First-principles data

At the LDA level, Bi substituting for Ca in CaCuSb [P63/mmc] (1 in 8) shows a substitution energy of 3.37 eV.
At the PBEsol level, orthorhombic ordered Ba$_{1.5}$Sr$_{0.5}$Ca$_2$Bi$_2$S [Amm2] shows a volume of 34.8 Å³/atom.